Relaxed structures from a DFT study of the etch step (*NH)(*O)SiF2 + HF(g) → (*NH)SiF3 + *OH (HF breaking the Si-O back bond; once the site has reacted with 1 HF) on amorphous Si2N2O with 1.7 NH2, 3.4 OH and 3.4 NH per nm²

They can include metastable forms, forms that only their symmetry keeps from distorting, and reference structures, such as a clean host or a free molecule. Many lattices were held, and may come from another functional. Learned potentials proposed many of the starting structures, and made any amorphous part.

A slab (3 F, 25 H, 38 N, 17 O and 35 Si atoms), relaxed in r2SCAN+rVV10 with the first 43 atoms held:
118
Lattice="10.922 0 0 0.0679 10.7905 0 0 0 27.5" pbc="T T F"
H 0.708 9.594 6
H 10.115 7.177 6.79
N 0.896 10.101 6.853
H 7.609 5.787 6.981
H 4.85 7.588 7.139
H 3.106 3.447 7.18
H 0.412 4.178 7.151
H 6.426 8.573 7.28
H 3.903 5.499 7.486
H 7.761 3.693 7.649
O 9.733 1.228 7.785
H 4.053 0.94 7.923
N 7.094 8.241 7.956
Si 10.594 10.637 7.956
N 2.712 3.195 8.079
Si 4.576 6.609 8.206
Si 7.427 6.565 8.23
Si 10.137 7.73 8.165
N 9.49 9.339 8.226
N 7.232 0.273 8.261
Si 1.631 9.395 8.302
H 3.095 9.39 8.338
N 7.762 3.069 8.437
Si 1.142 3.917 8.402
H 6.286 0.528 8.525
Si 8.35 1.501 8.583
N 0.922 7.84 8.628
Si 3.59 1.934 8.909
Si 7.85 9.495 8.861
N 6.018 6.035 9.082
N 8.939 6.819 9.06
N 0.775 10.541 9.269
N 3.588 7.161 9.469
O 0.424 2.97 9.571
N 1.164 5.246 9.554
Si 1.85 6.815 9.665
O 4.874 2.335 9.835
O 2.588 1.441 10.069
Si 8.107 3.356 10.133
N 8.503 1.684 10.305
N 9.365 4.446 10.44
Si 9.002 6.091 10.548
Si 0.161 4.258 10.594
Si 1.464 0.43 10.612
N 7.657 9.663 10.607
Si 6.159 5.463 10.72
N 6.689 3.83 10.951
Si 3.832 7.165 11.189
Si 7.774 0.539 11.258
Si 5.571 2.568 11.284
O 10.333 6.607 11.298
O 2.446 10.011 11.27
N 7.51 6.323 11.362
N 2.1 7.238 11.35
O 4.791 5.877 11.493
N 0.456 1.027 11.907
N 6.272 1.114 11.96
Si 1.802 8.758 12.075
N 0.136 9.091 12.11
O 4.393 8.35 12.155
O 4.591 3.368 12.278
N 0.404 4.011 12.339
Si 7.961 9.212 12.309
N 8.808 10.725 12.533
Si 10.409 7.623 12.576
Si 10.474 10.606 12.705
Si 0.85 2.417 12.876
Si 7.957 6.422 13.008
N 8.806 7.911 12.968
Si 5.907 0.18 13.428
N 2.463 2.272 13.355
N 6.619 9.337 13.382
Si 3.734 3.361 13.62
Si 10.669 5.041 13.71
N 8.911 5.158 13.708
N 0.333 6.701 13.726
N 2.318 8.624 13.724
Si 3.981 8.985 13.658
N 4.288 10.694 13.708
O 3.367 4.85 14.164
O 10.925 2.144 14.268
N 6.818 6.47 14.259
O 10.712 10.469 14.34
Si 3.257 1.14 14.421
O 6.618 0.957 14.692
Si 6.454 8.119 14.681
Si 1.384 7.604 14.768
N 4.421 2.392 14.86
O 6.795 3.701 14.902
Si 7.667 5.077 14.977
N 4.799 8.302 14.982
Si 0.35 0.881 15.245
N 0.369 4.544 15.227
Si 6.055 2.328 15.394
N 2.031 0.645 15.504
H 10.821 9.055 15.512
H 0.136 3.632 15.582
H 4.282 7.664 15.571
Si 3.16 5.227 15.717
H 0.131 5.23 15.936
N 2.365 6.694 15.857
O 0.525 8.423 15.897
O 7.435 8.466 15.951
H 7.514 9.405 16.149
H 2.304 10.701 16.174
F 4.653 5.464 16.327
N 8.211 5.313 16.555
O 10.544 1.013 16.683
H 9.592 1.161 16.697
F 2.679 4.101 16.712
H 8.443 6.257 16.836
H 2.164 6.988 16.808
N 6.387 2.13 17.049
H 7.817 4.791 17.325
H 6.114 1.255 17.475
H 6.205 2.889 17.695
H 5.377 5.053 17.766
F 5.84 4.717 18.51

A slab (3 F, 25 H, 38 N, 17 O and 35 Si atoms), relaxed in r2SCAN+rVV10 with the first 43 atoms held:
118
Lattice="10.922 0 0 0.0679 10.7905 0 0 0 27.5" pbc="T T F"
H 0.708 9.594 6
H 10.115 7.177 6.79
N 0.896 10.101 6.853
H 7.609 5.787 6.981
H 4.85 7.588 7.139
H 3.106 3.447 7.18
H 0.412 4.178 7.151
H 6.426 8.573 7.28
H 3.903 5.499 7.486
H 7.761 3.693 7.649
O 9.733 1.228 7.785
H 4.053 0.94 7.923
N 7.094 8.241 7.956
Si 10.594 10.637 7.956
N 2.712 3.195 8.079
Si 4.576 6.609 8.206
Si 7.427 6.565 8.23
Si 10.137 7.73 8.165
N 9.49 9.339 8.226
N 7.232 0.273 8.261
Si 1.631 9.395 8.302
H 3.095 9.39 8.338
N 7.762 3.069 8.437
Si 1.142 3.917 8.402
H 6.286 0.528 8.525
Si 8.35 1.501 8.583
N 0.922 7.84 8.628
Si 3.59 1.934 8.909
Si 7.85 9.495 8.861
N 6.018 6.035 9.082
N 8.939 6.819 9.06
N 0.775 10.541 9.269
N 3.588 7.161 9.469
O 0.424 2.97 9.571
N 1.164 5.246 9.554
Si 1.85 6.815 9.665
O 4.874 2.335 9.835
O 2.588 1.441 10.069
Si 8.107 3.356 10.133
N 8.503 1.684 10.305
N 9.365 4.446 10.44
Si 9.002 6.091 10.548
Si 0.161 4.258 10.594
Si 1.46 0.436 10.611
N 7.643 9.663 10.607
Si 6.158 5.461 10.722
N 6.686 3.828 10.953
Si 3.832 7.166 11.181
Si 7.756 0.545 11.259
Si 5.548 2.583 11.311
O 10.343 6.61 11.279
N 2.098 7.252 11.344
O 2.452 10.028 11.268
N 7.516 6.317 11.366
O 4.791 5.88 11.491
N 0.44 1.042 11.899
N 6.267 1.124 11.994
O 4.407 8.353 12.123
Si 1.813 8.776 12.073
N 0.143 9.118 12.111
O 4.599 3.429 12.318
N 0.455 4.015 12.339
Si 7.958 9.203 12.307
Si 10.422 7.645 12.544
N 8.794 10.721 12.527
Si 10.459 10.627 12.703
Si 0.898 2.402 12.87
Si 7.995 6.412 13.001
N 8.825 7.906 12.954
N 2.516 2.205 13.29
N 6.636 9.294 13.402
Si 5.937 0.147 13.461
Si 10.707 5.085 13.626
Si 4.001 8.933 13.646
Si 3.728 3.337 13.669
N 8.971 5.138 13.68
N 0.352 6.714 13.674
N 2.33 8.63 13.707
N 4.332 10.626 13.721
O 0.082 2.208 14.297
N 6.87 6.415 14.257
O 10.669 10.546 14.341
Si 3.293 1.077 14.383
O 3.254 4.728 14.389
O 6.673 0.882 14.748
Si 6.449 8.055 14.689
N 4.488 2.303 14.796
O 6.893 3.61 14.769
Si 1.389 7.609 14.751
Si 7.705 5.009 14.933
N 4.782 8.169 14.944
Si 0.407 0.906 15.25
N 0.375 4.656 15.29
N 2.062 0.519 15.422
Si 6.098 2.296 15.353
H 4.682 5.298 15.398
H 4.254 7.459 15.446
H 10.859 9.15 15.387
H 0.102 3.701 15.52
Si 2.237 4.82 15.786
N 2.259 6.577 15.763
O 0.498 8.48 15.812
F 2.145 3.173 15.93
H 10.731 5.268 15.891
H 2.275 10.427 15.904
O 7.407 8.393 15.975
F 5.155 5.344 16.215
H 7.499 9.33 16.179
N 8.343 5.189 16.497
H 9.653 1.12 16.704
O 10.614 1.06 16.691
H 2.267 6.931 16.714
H 8.346 6.132 16.87
N 6.39 2.283 17.038
H 8.055 4.525 17.204
F 2.614 4.851 17.367
H 6.111 1.447 17.537
H 6.004 3.08 17.533

A slab (3 F, 25 H, 38 N, 17 O and 35 Si atoms), relaxed in r2SCAN+rVV10 with the first 43 atoms held:
118
Lattice="10.922 0 0 0.0679 10.7905 0 0 0 27.5" pbc="T T F"
H 0.708 9.594 6
H 10.115 7.177 6.79
N 0.896 10.101 6.853
H 7.609 5.787 6.981
H 4.85 7.588 7.139
H 3.106 3.447 7.18
H 0.412 4.178 7.151
H 6.426 8.573 7.28
H 3.903 5.499 7.486
H 7.761 3.693 7.649
O 9.733 1.228 7.785
H 4.053 0.94 7.923
N 7.094 8.241 7.956
Si 10.594 10.637 7.956
N 2.712 3.195 8.079
Si 4.576 6.609 8.206
Si 7.427 6.565 8.23
Si 10.137 7.73 8.165
N 9.49 9.339 8.226
N 7.232 0.273 8.261
Si 1.631 9.395 8.302
H 3.095 9.39 8.338
N 7.762 3.069 8.437
Si 1.142 3.917 8.402
H 6.286 0.528 8.525
Si 8.35 1.501 8.583
N 0.922 7.84 8.628
Si 3.59 1.934 8.909
Si 7.85 9.495 8.861
N 6.018 6.035 9.082
N 8.939 6.819 9.06
N 0.775 10.541 9.269
N 3.588 7.161 9.469
O 0.424 2.97 9.571
N 1.164 5.246 9.554
Si 1.85 6.815 9.665
O 4.874 2.335 9.835
O 2.588 1.441 10.069
Si 8.107 3.356 10.133
N 8.503 1.684 10.305
N 9.365 4.446 10.44
Si 9.002 6.091 10.548
Si 0.161 4.258 10.594
Si 1.46 0.436 10.611
N 7.644 9.663 10.607
Si 6.159 5.461 10.722
N 6.686 3.828 10.953
Si 3.832 7.166 11.18
Si 7.757 0.545 11.26
Si 5.547 2.584 11.312
O 10.343 6.609 11.279
N 2.098 7.252 11.344
O 2.452 10.028 11.267
N 7.516 6.317 11.367
O 4.791 5.881 11.491
N 0.439 1.041 11.899
N 6.267 1.124 11.992
O 4.409 8.353 12.122
Si 1.813 8.776 12.071
N 0.143 9.117 12.111
O 4.596 3.431 12.317
N 0.454 4.013 12.339
Si 7.959 9.202 12.307
Si 10.423 7.644 12.544
N 8.794 10.721 12.528
Si 10.459 10.626 12.704
Si 0.898 2.401 12.87
Si 7.995 6.412 13.003
N 8.825 7.906 12.955
N 2.516 2.203 13.287
N 6.637 9.293 13.401
Si 5.938 0.147 13.459
Si 10.707 5.084 13.625
Si 4.003 8.934 13.644
Si 3.724 3.34 13.668
N 8.972 5.138 13.683
N 0.355 6.713 13.673
N 2.332 8.631 13.705
N 4.334 10.626 13.719
O 0.086 2.206 14.3
N 6.869 6.415 14.26
O 10.672 10.544 14.341
Si 3.295 1.078 14.381
O 3.241 4.73 14.384
O 6.674 0.881 14.745
Si 1.395 7.608 14.748
Si 6.45 8.056 14.689
N 4.49 2.305 14.791
O 6.892 3.61 14.768
Si 7.704 5.008 14.934
N 4.783 8.17 14.943
Si 0.412 0.903 15.251
N 0.372 4.652 15.29
N 2.068 0.519 15.423
Si 6.098 2.295 15.35
H 4.651 5.287 15.387
H 4.254 7.459 15.444
H 10.862 9.145 15.388
H 0.105 3.693 15.513
Si 2.22 4.824 15.79
N 2.27 6.58 15.759
O 0.503 8.476 15.811
F 2.167 3.175 15.929
H 10.722 5.255 15.895
H 2.285 10.432 15.911
O 7.408 8.396 15.975
F 5.112 5.319 16.212
H 7.506 9.333 16.172
N 8.335 5.182 16.501
H 9.662 1.129 16.707
O 10.622 1.059 16.694
H 2.252 6.93 16.711
H 8.346 6.124 16.877
N 6.393 2.27 17.034
H 8.044 4.517 17.204
F 2.497 4.861 17.394
H 6.152 1.415 17.52
H 5.988 3.046 17.547

A slab (3 F, 25 H, 38 N, 17 O and 35 Si atoms), relaxed in r2SCAN+rVV10 with the first 43 atoms held:
118
Lattice="10.922 0 0 0.0679 10.7905 0 0 0 27.5" pbc="T T F"
H 0.708 9.594 6
H 10.115 7.177 6.79
N 0.896 10.101 6.853
H 7.609 5.787 6.981
H 4.85 7.588 7.139
H 3.106 3.447 7.18
H 0.412 4.178 7.151
H 6.426 8.573 7.28
H 3.903 5.499 7.486
H 7.761 3.693 7.649
O 9.733 1.228 7.785
H 4.053 0.94 7.923
N 7.094 8.241 7.956
Si 10.594 10.637 7.956
N 2.712 3.195 8.079
Si 4.576 6.609 8.206
Si 7.427 6.565 8.23
Si 10.137 7.73 8.165
N 9.49 9.339 8.226
N 7.232 0.273 8.261
Si 1.631 9.395 8.302
H 3.095 9.39 8.338
N 7.762 3.069 8.437
Si 1.142 3.917 8.402
H 6.286 0.528 8.525
Si 8.35 1.501 8.583
N 0.922 7.84 8.628
Si 3.59 1.934 8.909
Si 7.85 9.495 8.861
N 6.018 6.035 9.082
N 8.939 6.819 9.06
N 0.775 10.541 9.269
N 3.588 7.161 9.469
O 0.424 2.97 9.571
N 1.164 5.246 9.554
Si 1.85 6.815 9.665
O 4.874 2.335 9.835
O 2.588 1.441 10.069
Si 8.107 3.356 10.133
N 8.503 1.684 10.305
N 9.365 4.446 10.44
Si 9.002 6.091 10.548
Si 0.161 4.258 10.594
Si 1.458 0.439 10.62
N 7.655 9.659 10.609
Si 6.158 5.457 10.719
N 6.69 3.826 10.95
Si 3.825 7.201 11.179
Si 7.772 0.535 11.257
Si 5.582 2.544 11.279
O 10.328 6.631 11.285
N 2.096 7.261 11.345
O 2.432 10.028 11.302
N 7.507 6.32 11.358
O 4.792 5.904 11.506
N 0.45 1.056 11.918
N 6.275 1.097 11.972
Si 1.793 8.768 12.107
N 0.127 9.117 12.139
O 4.379 8.372 12.158
O 4.596 3.318 12.25
N 0.414 4.032 12.35
Si 7.953 9.216 12.318
N 8.8 10.727 12.535
Si 10.397 7.642 12.569
Si 10.466 10.638 12.716
Si 0.872 2.44 12.89
Si 7.959 6.42 13
N 8.795 7.911 12.969
H 4.099 5.489 13.328
N 2.481 2.295 13.359
N 6.621 9.331 13.404
Si 5.912 0.174 13.457
Si 3.757 3.394 13.614
Si 10.67 5.077 13.693
N 8.915 5.154 13.693
N 0.32 6.71 13.698
Si 3.956 8.967 13.686
N 2.299 8.609 13.753
N 4.3 10.668 13.77
O 3.528 4.965 13.91
N 6.807 6.446 14.244
O 0.047 2.23 14.309
Si 3.269 1.158 14.427
O 10.679 10.571 14.353
O 6.635 0.944 14.727
Si 6.433 8.094 14.678
N 4.446 2.394 14.826
O 6.822 3.675 14.828
Si 1.325 7.589 14.804
Si 7.655 5.061 14.948
N 4.758 8.172 14.96
Si 0.373 0.945 15.272
H 4.316 7.309 15.269
H 10.824 9.186 15.349
Si 6.056 2.337 15.376
N 0.203 4.693 15.363
N 2.041 0.641 15.494
H 0.078 3.708 15.575
O 0.412 8.497 15.808
H 10.39 5.162 15.908
N 2.193 6.6 15.88
O 7.391 8.427 15.964
F 2.329 3.652 16.115
H 7.581 9.358 16.112
H 2.297 10.652 16.116
N 8.185 5.296 16.531
H 2.734 7.166 16.53
O 10.58 1.088 16.713
H 9.623 1.179 16.74
Si 1.918 5.102 16.659
H 8.3 6.231 16.899
N 6.371 2.243 17.052
H 8.064 4.597 17.248
H 6.175 1.36 17.505
H 5.98 2.984 17.623
F 3.182 5.232 17.679
F 0.774 5.006 17.775

A slab (3 F, 25 H, 38 N, 17 O and 35 Si atoms), relaxed in r2SCAN+rVV10 with the first 43 atoms held:
118
Lattice="10.922 0 0 0.0679 10.7905 0 0 0 27.5" pbc="T T F"
H 0.708 9.594 6
H 10.115 7.177 6.79
N 0.896 10.101 6.853
H 7.609 5.787 6.981
H 4.85 7.588 7.139
H 3.106 3.447 7.18
H 0.412 4.178 7.151
H 6.426 8.573 7.28
H 3.903 5.499 7.486
H 7.761 3.693 7.649
O 9.733 1.228 7.785
H 4.053 0.94 7.923
N 7.094 8.241 7.956
Si 10.594 10.637 7.956
N 2.712 3.195 8.079
Si 4.576 6.609 8.206
Si 7.427 6.565 8.23
Si 10.137 7.73 8.165
N 9.49 9.339 8.226
N 7.232 0.273 8.261
Si 1.631 9.395 8.302
H 3.095 9.39 8.338
N 7.762 3.069 8.437
Si 1.142 3.917 8.402
H 6.286 0.528 8.525
Si 8.35 1.501 8.583
N 0.922 7.84 8.628
Si 3.59 1.934 8.909
Si 7.85 9.495 8.861
N 6.018 6.035 9.082
N 8.939 6.819 9.06
N 0.775 10.541 9.269
N 3.588 7.161 9.469
O 0.424 2.97 9.571
N 1.164 5.246 9.554
Si 1.85 6.815 9.665
O 4.874 2.335 9.835
O 2.588 1.441 10.069
Si 8.107 3.356 10.133
N 8.503 1.684 10.305
N 9.365 4.446 10.44
Si 9.002 6.091 10.548
Si 0.161 4.258 10.594
Si 1.462 0.428 10.614
N 7.648 9.665 10.612
Si 6.159 5.45 10.696
N 6.686 3.826 10.958
Si 3.843 7.155 11.194
Si 7.765 0.548 11.259
Si 5.547 2.583 11.299
N 7.498 6.333 11.339
O 10.33 6.595 11.312
O 2.444 10.017 11.29
O 4.78 5.843 11.425
N 2.11 7.237 11.355
N 0.4 1.011 11.869
N 6.268 1.131 11.973
Si 1.824 8.752 12.094
N 0.152 9.067 12.132
O 4.443 8.33 12.16
O 4.55 3.397 12.289
Si 7.974 9.223 12.312
N 0.381 3.98 12.357
N 8.81 10.73 12.527
Si 10.422 7.602 12.597
Si 10.47 10.586 12.692
Si 0.826 2.367 12.86
Si 7.941 6.442 12.97
N 8.809 7.909 12.971
N 2.453 2.085 13.222
N 6.669 9.37 13.425
Si 5.925 0.202 13.45
Si 3.604 3.267 13.574
Si 10.636 5.02 13.74
N 8.87 5.172 13.675
N 2.368 8.588 13.736
Si 4.041 8.94 13.684
N 4.321 10.651 13.699
N 0.335 6.67 13.75
F 4.371 6.193 13.86
H 5.4 6.247 13.942
N 6.757 6.493 14.209
O 0.043 2.128 14.295
O 2.834 4.516 14.252
O 10.713 10.45 14.324
Si 3.245 1.056 14.378
O 6.615 1.019 14.7
Si 6.536 8.212 14.747
N 4.353 2.357 14.815
O 6.68 3.751 14.78
Si 1.423 7.573 14.774
Si 7.633 5.056 14.913
N 4.887 8.419 15.092
Si 0.365 0.835 15.247
Si 5.976 2.376 15.347
N 10.933 4.548 15.357
N 2.041 0.6 15.499
H 10.842 9.014 15.521
H 0.199 3.601 15.631
H 4.415 7.706 15.636
Si 3.143 5.14 15.702
H 0.564 5.199 15.896
N 2.374 6.629 15.859
O 0.568 8.402 15.9
O 7.565 8.435 15.982
F 4.663 5.181 16.197
H 2.33 10.7 16.208
H 7.948 7.611 16.333
N 8.195 5.406 16.481
H 9.191 5.194 16.552
H 9.601 0.843 16.694
O 10.559 0.931 16.687
F 2.54 4.176 16.823
H 2.169 6.909 16.813
N 6.264 2.296 17.024
H 7.701 4.984 17.257
H 6.251 1.375 17.44
H 5.761 2.942 17.618

A slab (3 F, 25 H, 38 N, 17 O and 35 Si atoms), relaxed in r2SCAN+rVV10 with the first 43 atoms held:
118
Lattice="10.922 0 0 0.0679 10.7905 0 0 0 27.5" pbc="T T F"
H 0.708 9.594 6
H 10.115 7.177 6.79
N 0.896 10.101 6.853
H 7.609 5.787 6.981
H 4.85 7.588 7.139
H 3.106 3.447 7.18
H 0.412 4.178 7.151
H 6.426 8.573 7.28
H 3.903 5.499 7.486
H 7.761 3.693 7.649
O 9.733 1.228 7.785
H 4.053 0.94 7.923
N 7.094 8.241 7.956
Si 10.594 10.637 7.956
N 2.712 3.195 8.079
Si 4.576 6.609 8.206
Si 7.427 6.565 8.23
Si 10.137 7.73 8.165
N 9.49 9.339 8.226
N 7.232 0.273 8.261
Si 1.631 9.395 8.302
H 3.095 9.39 8.338
N 7.762 3.069 8.437
Si 1.142 3.917 8.402
H 6.286 0.528 8.525
Si 8.35 1.501 8.583
N 0.922 7.84 8.628
Si 3.59 1.934 8.909
Si 7.85 9.495 8.861
N 6.018 6.035 9.082
N 8.939 6.819 9.06
N 0.775 10.541 9.269
N 3.588 7.161 9.469
O 0.424 2.97 9.571
N 1.164 5.246 9.554
Si 1.85 6.815 9.665
O 4.874 2.335 9.835
O 2.588 1.441 10.069
Si 8.107 3.356 10.133
N 8.503 1.684 10.305
N 9.365 4.446 10.44
Si 9.002 6.091 10.548
Si 0.161 4.258 10.594
Si 1.465 0.424 10.614
N 7.649 9.669 10.609
Si 6.162 5.451 10.698
N 6.687 3.826 10.957
Si 3.84 7.148 11.192
Si 7.765 0.551 11.263
Si 5.545 2.587 11.301
O 10.332 6.6 11.305
O 2.446 10.014 11.292
O 4.776 5.835 11.411
N 7.501 6.33 11.354
N 2.108 7.235 11.354
N 0.403 1.008 11.87
N 6.269 1.136 11.982
Si 1.826 8.748 12.099
N 0.156 9.071 12.142
O 4.44 8.322 12.157
O 4.554 3.402 12.293
Si 7.976 9.218 12.3
N 0.39 3.979 12.35
N 8.809 10.727 12.53
Si 10.427 7.602 12.595
Si 10.47 10.589 12.698
Si 0.84 2.368 12.851
Si 7.959 6.44 12.987
N 8.816 7.913 12.968
N 2.464 2.081 13.216
Si 5.916 0.189 13.443
N 6.66 9.36 13.401
Si 3.61 3.27 13.582
Si 10.647 5.012 13.729
N 8.88 5.171 13.691
N 0.337 6.663 13.739
N 2.365 8.571 13.74
Si 4.034 8.921 13.683
N 4.317 10.631 13.697
F 4.391 6.169 13.818
H 5.382 6.225 13.94
O 0.052 2.137 14.283
O 2.828 4.504 14.258
N 6.799 6.506 14.251
O 10.697 10.467 14.34
Si 3.25 1.046 14.366
O 6.604 0.968 14.729
O 6.744 3.702 14.74
Si 6.526 8.207 14.724
N 4.37 2.338 14.804
Si 1.423 7.544 14.781
Si 7.633 5.049 14.937
N 4.88 8.389 15.088
Si 0.375 0.858 15.244
Si 5.994 2.368 15.331
N 0.168 4.538 15.308
N 2.046 0.585 15.487
H 10.887 9.049 15.459
H 4.414 7.646 15.6
H 10.908 3.613 15.654
Si 3 5.065 15.757
N 2.37 6.622 15.877
O 0.557 8.405 15.878
O 7.587 8.46 15.944
H 10.78 5.224 15.987
H 7.803 9.383 16.106
F 4.543 5.081 16.202
H 2.322 10.644 16.158
N 8.031 5.248 16.554
O 10.569 0.996 16.685
H 9.615 1.123 16.678
H 2.141 6.909 16.824
F 2.433 4.106 16.887
H 8.3 6.142 16.935
N 6.311 2.352 17.013
H 7.947 4.505 17.23
H 6.103 1.489 17.5
H 5.89 3.118 17.527

A slab (3 F, 25 H, 38 N, 17 O and 35 Si atoms), relaxed in r2SCAN+rVV10 with the first 43 atoms held:
118
Lattice="10.922 0 0 0.0679 10.7905 0 0 0 27.5" pbc="T T F"
H 0.708 9.594 6
H 10.115 7.177 6.79
N 0.896 10.101 6.853
H 7.609 5.787 6.981
H 4.85 7.588 7.139
H 3.106 3.447 7.18
H 0.412 4.178 7.151
H 6.426 8.573 7.28
H 3.903 5.499 7.486
H 7.761 3.693 7.649
O 9.733 1.228 7.785
H 4.053 0.94 7.923
N 7.094 8.241 7.956
Si 10.594 10.637 7.956
N 2.712 3.195 8.079
Si 4.576 6.609 8.206
Si 7.427 6.565 8.23
Si 10.137 7.73 8.165
N 9.49 9.339 8.226
N 7.232 0.273 8.261
Si 1.631 9.395 8.302
H 3.095 9.39 8.338
N 7.762 3.069 8.437
Si 1.142 3.917 8.402
H 6.286 0.528 8.525
Si 8.35 1.501 8.583
N 0.922 7.84 8.628
Si 3.59 1.934 8.909
Si 7.85 9.495 8.861
N 6.018 6.035 9.082
N 8.939 6.819 9.06
N 0.775 10.541 9.269
N 3.588 7.161 9.469
O 0.424 2.97 9.571
N 1.164 5.246 9.554
Si 1.85 6.815 9.665
O 4.874 2.335 9.835
O 2.588 1.441 10.069
Si 8.107 3.356 10.133
N 8.503 1.684 10.305
N 9.365 4.446 10.44
Si 9.002 6.091 10.548
Si 0.161 4.258 10.594
Si 1.46 0.436 10.611
N 7.642 9.663 10.607
Si 6.159 5.461 10.722
N 6.686 3.828 10.952
Si 3.832 7.165 11.181
Si 7.756 0.545 11.259
Si 5.547 2.584 11.311
O 10.344 6.61 11.278
N 2.099 7.252 11.344
O 2.452 10.028 11.268
N 7.516 6.316 11.367
O 4.791 5.88 11.491
N 0.438 1.041 11.899
N 6.267 1.125 11.994
O 4.41 8.352 12.123
Si 1.813 8.776 12.072
N 0.143 9.118 12.113
O 4.596 3.432 12.314
N 0.453 4.014 12.338
Si 7.958 9.202 12.308
Si 10.422 7.644 12.544
N 8.794 10.721 12.527
Si 10.458 10.626 12.704
Si 0.897 2.401 12.869
Si 7.995 6.411 13.002
N 8.825 7.906 12.954
N 2.515 2.204 13.283
N 6.637 9.294 13.404
Si 5.938 0.148 13.462
Si 10.706 5.084 13.625
Si 4.003 8.933 13.645
Si 3.723 3.34 13.664
N 8.971 5.138 13.682
N 0.354 6.713 13.673
N 2.332 8.629 13.706
N 4.333 10.625 13.718
O 0.084 2.207 14.298
N 6.869 6.414 14.258
O 10.668 10.545 14.342
Si 3.294 1.078 14.377
O 3.245 4.729 14.385
Si 1.393 7.607 14.748
Si 6.45 8.054 14.69
O 6.67 0.882 14.751
N 4.488 2.305 14.787
O 6.896 3.608 14.769
Si 7.705 5.008 14.934
N 4.783 8.171 14.945
Si 0.409 0.905 15.249
N 0.371 4.653 15.291
N 2.065 0.518 15.416
Si 6.095 2.298 15.351
H 4.658 5.288 15.386
H 4.255 7.46 15.446
H 10.863 9.147 15.385
H 0.1 3.697 15.518
Si 2.225 4.821 15.788
N 2.266 6.577 15.761
O 0.503 8.478 15.81
F 2.158 3.172 15.925
H 10.725 5.262 15.893
H 2.279 10.427 15.897
O 7.407 8.386 15.978
F 5.124 5.325 16.208
H 7.477 9.318 16.207
N 8.339 5.189 16.499
H 9.662 1.102 16.714
O 10.623 1.061 16.694
H 2.251 6.929 16.713
H 8.346 6.133 16.871
N 6.374 2.293 17.038
H 8.059 4.524 17.208
F 2.538 4.854 17.385
H 6.062 1.473 17.543
H 6.002 3.108 17.515

A slab (3 F, 25 H, 38 N, 17 O and 35 Si atoms), relaxed in r2SCAN+rVV10 with the first 43 atoms held:
118
Lattice="10.922 0 0 0.0679 10.7905 0 0 0 27.5" pbc="T T F"
H 0.708 9.594 6
H 10.115 7.177 6.79
N 0.896 10.101 6.853
H 7.609 5.787 6.981
H 4.85 7.588 7.139
H 3.106 3.447 7.18
H 0.412 4.178 7.151
H 6.426 8.573 7.28
H 3.903 5.499 7.486
H 7.761 3.693 7.649
O 9.733 1.228 7.785
H 4.053 0.94 7.923
N 7.094 8.241 7.956
Si 10.594 10.637 7.956
N 2.712 3.195 8.079
Si 4.576 6.609 8.206
Si 7.427 6.565 8.23
Si 10.137 7.73 8.165
N 9.49 9.339 8.226
N 7.232 0.273 8.261
Si 1.631 9.395 8.302
H 3.095 9.39 8.338
N 7.762 3.069 8.437
Si 1.142 3.917 8.402
H 6.286 0.528 8.525
Si 8.35 1.501 8.583
N 0.922 7.84 8.628
Si 3.59 1.934 8.909
Si 7.85 9.495 8.861
N 6.018 6.035 9.082
N 8.939 6.819 9.06
N 0.775 10.541 9.269
N 3.588 7.161 9.469
O 0.424 2.97 9.571
N 1.164 5.246 9.554
Si 1.85 6.815 9.665
O 4.874 2.335 9.835
O 2.588 1.441 10.069
Si 8.107 3.356 10.133
N 8.503 1.684 10.305
N 9.365 4.446 10.44
Si 9.002 6.091 10.548
Si 0.161 4.258 10.594
Si 1.464 0.43 10.612
N 7.656 9.663 10.608
Si 6.159 5.463 10.72
N 6.689 3.83 10.951
Si 3.832 7.166 11.189
Si 7.774 0.54 11.258
Si 5.571 2.568 11.284
O 10.333 6.606 11.298
O 2.446 10.011 11.27
N 7.51 6.324 11.361
N 2.1 7.238 11.35
O 4.791 5.878 11.492
N 0.455 1.027 11.906
N 6.272 1.115 11.962
Si 1.801 8.758 12.074
N 0.135 9.091 12.108
O 4.393 8.353 12.154
O 4.589 3.368 12.276
N 0.404 4.011 12.339
Si 7.961 9.213 12.31
N 8.808 10.726 12.534
Si 10.408 7.624 12.576
Si 10.474 10.606 12.704
Si 0.849 2.417 12.877
Si 7.956 6.423 13.006
N 8.806 7.912 12.967
Si 5.907 0.181 13.429
N 2.463 2.273 13.356
N 6.619 9.338 13.384
Si 3.734 3.361 13.619
Si 10.666 5.041 13.71
N 8.909 5.158 13.706
N 0.332 6.701 13.726
N 2.317 8.624 13.724
Si 3.98 8.986 13.657
N 4.287 10.696 13.708
O 3.367 4.852 14.162
O 10.925 2.143 14.269
N 6.816 6.47 14.256
O 10.713 10.467 14.339
Si 3.257 1.141 14.422
O 6.617 0.956 14.695
Si 6.452 8.118 14.68
Si 1.384 7.604 14.768
N 4.421 2.393 14.859
O 6.798 3.699 14.893
Si 7.663 5.079 14.974
N 4.798 8.304 14.982
Si 0.35 0.879 15.245
N 0.361 4.543 15.229
Si 6.056 2.33 15.392
N 2.031 0.647 15.505
H 10.816 9.049 15.517
H 0.126 3.632 15.584
H 4.281 7.668 15.573
Si 3.167 5.231 15.715
H 0.129 5.232 15.937
N 2.364 6.693 15.857
O 0.527 8.422 15.899
O 7.433 8.456 15.954
H 7.51 9.393 16.163
H 2.305 10.703 16.176
F 4.66 5.47 16.321
N 8.194 5.321 16.555
O 10.542 1.009 16.682
H 9.589 1.143 16.694
F 2.686 4.106 16.71
H 2.148 6.974 16.809
H 8.389 6.269 16.852
N 6.388 2.139 17.049
H 7.84 4.761 17.317
H 6.116 1.265 17.477
H 6.199 2.9 17.691
H 5.384 5.06 17.764
F 5.834 4.716 18.513
